Relaxed structures from a DFT study of these cases:
- Si vacancy in WSi2 (I4/mmm)
- W vacancy in WSi2 (I4/mmm)
- Si on W's site in WSi2 (I4/mmm)
- W on Si's site in WSi2 (I4/mmm)
- W on Si's site paired with interstitial Si in WSi2 (I4/mmm)

They can include metastable forms and reference structures, such as a clean host or a free molecule. Learned potentials proposed many of the starting structures, and made any amorphous part.

A periodic cell (Si201W99), relaxed in r2SCAN:
300
Lattice="0 0 15.6073 0 -16.057 0 16.057 0 0" pbc="T T T"
W 3.229 -12.853 0
W 6.414 -12.847 0
W 9.66 -12.844 0
W 12.883 -12.838 0
Si 15.792 -12.58 -0.001
W 16.05 -9.671 0
W 3.226 -9.624 0
W 6.427 -9.633 0
W 9.634 -9.631 0
W 12.825 -9.613 0
W -0.001 -6.448 0
W 3.212 -6.425 0
W 6.424 -6.422 0
W 9.631 -6.419 0
W 12.843 -6.422 0
W 0.002 -3.202 0
W 3.214 -3.22 0
W 6.425 -3.213 0
W 9.634 -3.212 0
W 12.845 -3.215 0
W 0.008 -0.017 0
W 3.236 -0.024 0
W 6.432 -0.002 0
W 9.637 0 0
W 12.836 -0.014 0
Si 1.63 -14.475 1.253
Si 4.829 -14.471 1.295
Si 8.031 -14.457 1.289
Si 11.238 -14.464 1.291
Si 14.435 -14.512 1.275
Si 1.667 -11.223 1.275
Si 4.83 -11.23 1.295
Si 8.028 -11.237 1.289
Si 11.226 -11.225 1.295
Si 14.345 -11.133 1.337
Si 1.619 -8.026 1.291
Si 4.828 -8.021 1.29
Si 8.027 -8.023 1.289
Si 11.221 -8.009 1.294
Si 14.437 -8.014 1.295
Si 1.612 -4.819 1.289
Si 4.822 -4.818 1.289
Si 8.027 -4.815 1.289
Si 11.235 -4.815 1.289
Si 14.449 -4.817 1.289
Si 1.626 -1.618 1.295
Si 4.827 -1.615 1.291
Si 8.03 -1.61 1.289
Si 11.233 -1.616 1.29
Si 14.442 -1.618 1.295
Si 3.23 -12.855 2.607
Si 6.426 -12.848 2.615
Si 9.634 -12.847 2.615
Si 12.832 -12.849 2.614
Si 16.054 -12.842 2.609
Si 0.004 -9.62 2.614
Si 3.219 -9.633 2.613
Si 6.427 -9.631 2.615
Si 9.628 -9.629 2.616
Si 12.818 -9.606 2.63
Si 0.002 -6.422 2.615
Si 3.216 -6.422 2.614
Si 6.425 -6.421 2.615
Si 9.629 -6.417 2.616
Si 12.841 -6.416 2.616
Si 0.003 -3.215 2.615
Si 3.218 -3.216 2.615
Si 6.425 -3.213 2.615
Si 9.633 -3.213 2.615
Si 12.843 -3.215 2.615
Si 0.01 -0.018 2.607
Si 3.212 0 2.608
Si 6.428 -0.006 2.615
Si 9.634 -0.004 2.614
Si 12.845 -0.007 2.613
W 4.822 -14.455 3.904
W 8.032 -14.451 3.901
W 11.243 -14.452 3.901
W 14.459 -14.45 3.878
W 1.605 -14.45 3.878
W 1.605 -11.247 3.878
W 4.821 -11.239 3.903
W 8.03 -11.241 3.901
W 11.239 -11.238 3.903
W 14.444 -11.233 3.893
W 1.607 -8.031 3.901
W 4.818 -8.03 3.903
W 8.028 -8.028 3.903
W 11.235 -8.023 3.907
W 14.45 -8.027 3.903
W 1.606 -4.82 3.901
W 4.818 -4.819 3.902
W 8.028 -4.816 3.904
W 11.24 -4.816 3.903
W 14.453 -4.818 3.901
W 1.61 -1.61 3.904
W 4.819 -1.607 3.903
W 8.031 -1.606 3.902
W 11.242 -1.606 3.903
W 14.451 -1.609 3.903
Si 0 -12.845 5.185
Si 3.217 -12.847 5.189
Si 6.425 -12.847 5.192
Si 9.634 -12.847 5.193
Si 12.843 -12.846 5.192
Si 0.001 -9.631 5.192
Si 3.214 -9.636 5.192
Si 6.424 -9.635 5.192
Si 9.631 -9.633 5.193
Si 12.844 -9.632 5.199
Si 0.002 -6.422 5.193
Si 3.213 -6.423 5.192
Si 6.423 -6.423 5.193
Si 9.631 -6.419 5.195
Si 12.845 -6.42 5.193
Si 0.002 -3.213 5.192
Si 3.214 -3.213 5.192
Si 6.423 -3.211 5.192
Si 9.635 -3.211 5.193
Si 12.847 -3.212 5.192
Si 0.002 -0.005 5.189
Si 3.213 -0.001 5.19
Si 6.425 -0.002 5.192
Si 9.635 -0.002 5.192
Si 12.848 -0.002 5.192
Si 1.609 -14.454 6.508
Si 4.819 -14.454 6.516
Si 8.03 -14.453 6.515
Si 11.241 -14.453 6.515
Si 14.452 -14.454 6.51
Si 1.609 -11.24 6.51
Si 4.818 -11.241 6.515
Si 8.029 -11.241 6.515
Si 11.239 -11.239 6.516
Si 14.45 -11.238 6.514
Si 1.608 -8.029 6.515
Si 4.818 -8.029 6.515
Si 8.028 -8.028 6.516
Si 11.238 -8.026 6.517
Si 14.451 -8.027 6.516
Si 1.608 -4.818 6.515
Si 4.818 -4.818 6.515
Si 8.028 -4.816 6.515
Si 11.24 -4.816 6.516
Si 14.453 -4.817 6.515
Si 1.609 -1.607 6.516
Si 4.818 -1.606 6.515
Si 8.03 -1.606 6.515
Si 11.241 -1.606 6.515
Si 14.453 -1.606 6.516
W 0.002 -16.054 7.803
W 0.001 -12.846 7.803
W 3.209 -12.847 7.803
W 6.423 -12.846 7.803
W 9.637 -12.846 7.803
W 12.848 -12.847 7.803
W 0.002 -9.636 7.803
W 3.211 -9.636 7.803
W 6.423 -9.636 7.803
W 9.634 -9.635 7.803
W 12.844 -9.632 7.803
W 0.001 -6.425 7.803
W 3.211 -6.425 7.803
W 6.423 -6.423 7.803
W 9.633 -6.421 7.803
W 12.847 -6.422 7.803
W 0.001 -3.211 7.803
W 3.212 -3.213 7.803
W 6.423 -3.211 7.803
W 9.635 -3.211 7.803
W 12.848 -3.211 7.803
W 3.212 0 7.803
W 6.425 0 7.803
W 9.636 0.001 7.803
W 12.848 0.001 7.803
Si 1.609 -14.454 9.098
Si 4.819 -14.454 9.091
Si 8.03 -14.453 9.092
Si 11.241 -14.453 9.092
Si 14.452 -14.454 9.097
Si 1.609 -11.24 9.097
Si 4.818 -11.241 9.091
Si 8.029 -11.241 9.092
Si 11.239 -11.239 9.091
Si 14.45 -11.238 9.093
Si 1.608 -8.029 9.092
Si 4.818 -8.029 9.092
Si 8.028 -8.028 9.091
Si 11.238 -8.026 9.09
Si 14.451 -8.027 9.091
Si 1.608 -4.818 9.092
Si 4.818 -4.818 9.092
Si 8.028 -4.816 9.092
Si 11.24 -4.816 9.091
Si 14.453 -4.817 9.092
Si 1.609 -1.607 9.091
Si 4.818 -1.606 9.092
Si 8.03 -1.606 9.092
Si 11.241 -1.606 9.092
Si 14.453 -1.606 9.091
Si 0 -12.845 10.422
Si 3.217 -12.847 10.418
Si 6.425 -12.847 10.415
Si 9.634 -12.847 10.414
Si 12.843 -12.846 10.415
Si 0.001 -9.631 10.415
Si 3.214 -9.636 10.415
Si 6.424 -9.635 10.415
Si 9.631 -9.633 10.413
Si 12.844 -9.632 10.408
Si 0.002 -6.422 10.414
Si 3.213 -6.423 10.415
Si 6.423 -6.423 10.414
Si 9.631 -6.419 10.412
Si 12.845 -6.42 10.413
Si 0.002 -3.213 10.415
Si 3.214 -3.213 10.415
Si 6.423 -3.211 10.415
Si 9.635 -3.211 10.414
Si 12.847 -3.212 10.415
Si 0.002 -0.005 10.418
Si 3.213 -0.001 10.417
Si 6.425 -0.002 10.415
Si 9.635 -0.002 10.415
Si 12.848 -0.002 10.415
W 4.822 -14.455 11.703
W 8.032 -14.451 11.706
W 11.243 -14.452 11.706
W 14.459 -14.45 11.729
W 1.605 -14.45 11.729
W 1.605 -11.247 11.729
W 4.821 -11.239 11.703
W 8.03 -11.241 11.706
W 11.239 -11.238 11.704
W 14.444 -11.232 11.714
W 1.607 -8.031 11.706
W 4.818 -8.03 11.704
W 8.028 -8.028 11.704
W 11.235 -8.023 11.7
W 14.45 -8.027 11.704
W 1.606 -4.82 11.706
W 4.818 -4.819 11.705
W 8.028 -4.816 11.703
W 11.24 -4.816 11.704
W 14.453 -4.818 11.706
W 1.61 -1.61 11.703
W 4.819 -1.607 11.704
W 8.031 -1.606 11.705
W 11.242 -1.606 11.704
W 14.451 -1.609 11.703
Si 3.23 -12.855 13
Si 6.426 -12.848 12.992
Si 9.634 -12.847 12.992
Si 12.832 -12.849 12.993
Si 16.053 -12.841 12.998
Si 0.004 -9.62 12.993
Si 3.219 -9.633 12.994
Si 6.427 -9.631 12.992
Si 9.628 -9.629 12.991
Si 12.818 -9.606 12.977
Si 0.002 -6.422 12.992
Si 3.216 -6.422 12.993
Si 6.425 -6.421 12.992
Si 9.629 -6.417 12.991
Si 12.841 -6.416 12.991
Si 0.003 -3.215 12.992
Si 3.218 -3.216 12.992
Si 6.425 -3.213 12.992
Si 9.633 -3.213 12.992
Si 12.843 -3.215 12.992
Si 0.01 -0.018 13
Si 3.212 0 12.999
Si 6.428 -0.006 12.992
Si 9.634 -0.004 12.993
Si 12.845 -0.007 12.994
Si 4.829 -14.471 14.312
Si 8.031 -14.457 14.318
Si 11.238 -14.464 14.316
Si 14.435 -14.512 14.332
Si 1.667 -11.223 14.332
Si 4.83 -11.23 14.312
Si 8.028 -11.237 14.318
Si 11.226 -11.225 14.312
Si 14.345 -11.133 14.27
Si 1.619 -8.026 14.316
Si 4.828 -8.021 14.317
Si 8.027 -8.023 14.318
Si 11.221 -8.009 14.313
Si 14.437 -8.014 14.312
Si 1.612 -4.819 14.318
Si 4.822 -4.818 14.318
Si 8.027 -4.815 14.318
Si 11.235 -4.815 14.318
Si 14.449 -4.817 14.318
Si 1.626 -1.618 14.312
Si 4.827 -1.615 14.316
Si 8.03 -1.61 14.318
Si 11.233 -1.616 14.317
Si 14.442 -1.618 14.312
Si 1.63 -14.475 14.354

A periodic cell (Si199W101), relaxed in r2SCAN:
300
Lattice="0 0 15.6073 0 -16.057 0 16.057 0 0" pbc="T T T"
W -0.001 -12.845 0.007
W 6.425 -12.845 0.001
W 9.632 -12.845 0.001
W 6.423 -9.632 -0.001
W 9.633 -9.632 -0.001
W 0 -6.42 0.001
W 3.213 -6.421 -0.001
W 6.423 -6.422 -0.001
W 9.633 -6.422 -0.001
W 12.843 -6.421 -0.001
W 0 -3.213 0.001
W 3.213 -3.212 -0.001
W 6.423 -3.212 -0.001
W 9.633 -3.212 -0.001
W 12.843 -3.212 -0.001
W 6.424 -0.002 -0.001
W 9.633 -0.002 -0.001
Si 1.631 -14.476 1.265
Si 4.825 -14.456 1.286
Si 8.028 -14.452 1.288
Si 11.231 -14.457 1.285
Si 14.423 -14.479 1.263
Si 1.631 -11.214 1.265
Si 4.825 -11.234 1.286
Si 8.028 -11.238 1.288
Si 11.231 -11.233 1.285
Si 14.423 -11.211 1.263
Si 1.611 -8.02 1.286
Si 4.821 -8.024 1.287
Si 8.028 -8.026 1.288
Si 11.235 -8.023 1.287
Si 14.445 -8.02 1.285
Si 1.607 -4.817 1.288
Si 4.819 -4.817 1.288
Si 8.028 -4.817 1.288
Si 11.238 -4.817 1.288
Si 14.449 -4.817 1.288
Si 1.611 -1.613 1.286
Si 4.821 -1.61 1.287
Si 8.028 -1.607 1.288
Si 11.235 -1.61 1.287
Si 14.445 -1.614 1.285
Si 0.001 -16.053 2.597
Si 3.208 -12.845 2.597
Si 6.425 -12.845 2.611
Si 9.632 -12.845 2.611
Si 12.848 -12.845 2.597
W 16.049 -12.845 2.632
Si 0.001 -9.637 2.597
Si 3.222 -9.623 2.61
Si 6.425 -9.631 2.613
Si 9.631 -9.631 2.613
Si 12.834 -9.623 2.61
Si 0 -6.42 2.611
Si 3.214 -6.42 2.613
Si 6.425 -6.419 2.612
Si 9.63 -6.419 2.612
Si 12.842 -6.42 2.613
Si 0 -3.213 2.611
Si 3.214 -3.213 2.613
Si 6.425 -3.214 2.612
Si 9.631 -3.214 2.612
Si 12.842 -3.213 2.613
Si 3.221 -0.01 2.61
Si 6.425 -0.002 2.613
Si 9.631 -0.003 2.613
Si 12.834 -0.011 2.61
W 1.621 -14.466 3.921
W 4.811 -14.453 3.902
W 8.028 -14.451 3.901
W 11.246 -14.453 3.902
W 14.434 -14.468 3.922
W 1.621 -11.224 3.921
W 4.811 -11.237 3.902
W 8.028 -11.239 3.901
W 11.246 -11.237 3.902
W 14.434 -11.222 3.923
W 1.608 -8.034 3.902
W 4.821 -8.024 3.902
W 8.028 -8.027 3.901
W 11.235 -8.024 3.902
W 14.449 -8.034 3.902
W 1.606 -4.817 3.901
W 4.817 -4.817 3.901
W 8.028 -4.817 3.901
W 11.239 -4.817 3.901
W 14.45 -4.817 3.901
W 1.607 -1.599 3.902
W 4.821 -1.609 3.902
W 8.028 -1.606 3.901
W 11.235 -1.609 3.902
W 14.449 -1.599 3.902
Si 0 -12.845 5.239
Si 3.232 -12.845 5.21
Si 6.423 -12.845 5.189
Si 9.633 -12.845 5.189
Si 12.824 -12.845 5.211
Si 0 -9.613 5.211
Si 3.236 -9.609 5.201
Si 6.425 -9.631 5.191
Si 9.631 -9.63 5.191
Si 12.819 -9.607 5.202
Si 0 -6.422 5.189
Si 3.214 -6.42 5.191
Si 6.424 -6.42 5.19
Si 9.632 -6.42 5.19
Si 12.842 -6.42 5.191
Si 0 -3.211 5.189
Si 3.214 -3.213 5.191
Si 6.424 -3.213 5.19
Si 9.632 -3.213 5.19
Si 12.842 -3.213 5.191
Si 0 -0.021 5.211
Si 3.236 -0.024 5.201
Si 6.425 -0.003 5.191
Si 9.631 -0.003 5.191
Si 12.819 -0.026 5.202
Si 1.612 -14.458 6.532
Si 4.822 -14.453 6.519
Si 8.028 -14.451 6.515
Si 11.234 -14.453 6.52
Si 14.444 -14.458 6.533
Si 1.612 -11.232 6.532
Si 4.822 -11.238 6.519
Si 8.028 -11.239 6.515
Si 11.234 -11.238 6.52
Si 14.444 -11.232 6.533
Si 1.607 -8.023 6.519
Si 4.823 -8.022 6.517
Si 8.028 -8.026 6.515
Si 11.233 -8.022 6.518
Si 14.45 -8.023 6.52
Si 1.605 -4.817 6.515
Si 4.819 -4.817 6.515
Si 8.028 -4.817 6.515
Si 11.238 -4.817 6.515
Si 14.451 -4.817 6.515
Si 1.607 -1.611 6.519
Si 4.823 -1.611 6.517
Si 8.028 -1.607 6.515
Si 11.233 -1.612 6.518
Si 14.45 -1.611 6.52
W 0 -12.845 7.803
W 3.212 -12.845 7.811
W 6.423 -12.845 7.803
W 9.633 -12.845 7.803
W 12.844 -12.845 7.811
W 0 -9.633 7.811
W 3.214 -9.631 7.806
W 6.424 -9.633 7.803
W 9.632 -9.632 7.803
W 12.842 -9.631 7.807
W 0 -6.422 7.803
W 3.212 -6.421 7.803
W 6.424 -6.421 7.804
W 9.633 -6.421 7.804
W 12.844 -6.421 7.803
W 0 -3.212 7.803
W 3.212 -3.213 7.803
W 6.424 -3.212 7.804
W 9.633 -3.212 7.804
W 12.844 -3.213 7.803
W 0 -0.001 7.811
W 3.214 -0.003 7.806
W 6.424 -0.001 7.803
W 9.632 -0.001 7.803
W 12.842 -0.003 7.807
Si 1.608 -14.453 9.101
Si 4.821 -14.453 9.095
Si 8.028 -14.452 9.093
Si 11.235 -14.453 9.095
Si 14.449 -14.453 9.101
Si 1.608 -11.237 9.1
Si 4.821 -11.237 9.095
Si 8.028 -11.239 9.093
Si 11.235 -11.237 9.095
Si 14.449 -11.237 9.101
Si 1.608 -8.024 9.095
Si 4.82 -8.025 9.094
Si 8.028 -8.026 9.093
Si 11.236 -8.025 9.094
Si 14.449 -8.024 9.095
Si 1.606 -4.817 9.093
Si 4.819 -4.817 9.093
Si 8.028 -4.817 9.093
Si 11.238 -4.817 9.093
Si 14.45 -4.817 9.093
Si 1.608 -1.609 9.095
Si 4.82 -1.608 9.094
Si 8.028 -1.607 9.093
Si 11.236 -1.608 9.094
Si 14.449 -1.609 9.095
Si 0 -12.845 10.419
Si 3.216 -12.845 10.418
Si 6.424 -12.845 10.416
Si 9.632 -12.845 10.416
Si 12.841 -12.845 10.418
Si 0 -9.629 10.418
Si 3.214 -9.631 10.417
Si 6.424 -9.632 10.415
Si 9.632 -9.632 10.415
Si 12.842 -9.631 10.416
Si 0 -6.421 10.416
Si 3.213 -6.421 10.415
Si 6.424 -6.421 10.415
Si 9.633 -6.421 10.415
Si 12.844 -6.42 10.415
Si 0 -3.213 10.416
Si 3.213 -3.213 10.415
Si 6.424 -3.212 10.415
Si 9.633 -3.212 10.415
Si 12.843 -3.213 10.415
Si 0 -0.004 10.418
Si 3.214 -0.003 10.417
Si 6.424 -0.001 10.415
Si 9.632 -0.001 10.415
Si 12.842 -0.003 10.416
W 1.607 -14.452 11.704
W 4.82 -14.452 11.704
W 8.028 -14.452 11.704
W 11.236 -14.452 11.704
W 14.45 -14.453 11.704
W 1.607 -11.238 11.704
W 4.82 -11.239 11.704
W 8.028 -11.239 11.704
W 11.236 -11.239 11.704
W 14.45 -11.238 11.704
W 1.606 -8.025 11.704
W 4.819 -8.026 11.704
W 8.028 -8.027 11.705
W 11.238 -8.026 11.704
W 14.45 -8.025 11.704
W 1.606 -4.817 11.704
W 4.818 -4.817 11.705
W 8.028 -4.817 11.705
W 11.238 -4.817 11.705
W 14.45 -4.817 11.704
W 1.606 -1.609 11.704
W 4.819 -1.607 11.704
W 8.028 -1.607 11.705
W 11.238 -1.607 11.704
W 14.45 -1.609 11.704
Si 0 -12.845 12.983
Si 3.216 -12.845 12.99
Si 6.424 -12.845 12.993
Si 9.632 -12.845 12.993
Si 12.841 -12.845 12.99
Si 0 -9.629 12.99
Si 3.215 -9.63 12.99
Si 6.425 -9.632 12.993
Si 9.632 -9.632 12.993
Si 12.841 -9.63 12.99
Si 0 -6.42 12.993
Si 3.213 -6.42 12.993
Si 6.424 -6.421 12.993
Si 9.632 -6.421 12.993
Si 12.843 -6.42 12.993
Si 0 -3.213 12.993
Si 3.213 -3.213 12.993
Si 6.424 -3.212 12.993
Si 9.632 -3.212 12.993
Si 12.843 -3.213 12.993
Si 0 -0.004 12.99
Si 3.215 -0.003 12.99
Si 6.425 -0.002 12.993
Si 9.632 -0.002 12.993
Si 12.841 -0.003 12.99
Si 1.615 -14.46 14.306
Si 4.824 -14.453 14.313
Si 8.028 -14.452 14.317
Si 11.233 -14.453 14.312
Si 14.442 -14.46 14.306
Si 1.615 -11.23 14.306
Si 4.824 -11.238 14.313
Si 8.028 -11.238 14.317
Si 11.233 -11.238 14.312
Si 14.442 -11.23 14.306
Si 1.607 -8.021 14.313
Si 4.821 -8.024 14.314
Si 8.028 -8.026 14.316
Si 11.235 -8.024 14.314
Si 14.449 -8.021 14.312
Si 1.607 -4.817 14.317
Si 4.819 -4.817 14.317
Si 8.028 -4.817 14.317
Si 11.237 -4.817 14.316
Si 14.45 -4.817 14.317
Si 1.607 -1.612 14.313
Si 4.821 -1.609 14.314
Si 8.028 -1.608 14.316
Si 11.235 -1.61 14.314
Si 14.449 -1.612 14.312
W 3.228 -12.845 15.594
W 12.829 -12.845 15.594
W 0 -9.617 15.594
W 3.215 -9.63 15.602
W 12.841 -9.629 15.602
W 0 -0.016 15.594
W 3.215 -0.004 15.603
W 12.841 -0.004 15.602
